Simulation summary

With DFT (PBEsol), we obtain for PtInSn (space group F-43m) (+3.6% [001] uniaxial strain, lateral dimensions fixed) a DOS within ~0.2 eV of E_F of 0.328 states/eV per atom, an average Fermi velocity of 10.03 10⁵ m/s, an elastic strain energy of 12.97 meV/atom and a uniaxial stress (tension positive) of 5.070 GPa.
Calculations on CuGaO2 (space group P63/mmc) (in the CuInO2 lattice) with DFT (PBEsol) (remark: doubtful) yield a DOS within ~0.2 eV of E_F of 0.060 states/eV per atom.